Computed values

r²SCAN+rVV10 gives an isolated slab with 8 metal-atom layers built from bulk ferroelectric Pca21 ZrO2 in the (101) orientation (polar axis: c, adsorbed H2O: 3 per face, cell area: 37 Å²) (remark: not checked against measurements; it may have no barrier to the lower form; only metastable) a mean cation Bader charge in cation layer 7 (counted from the polarization's positive face) of 2.69 e and a mean cation Bader charge in cation layer 8 (counted from the polarization's positive face) of 2.70 e.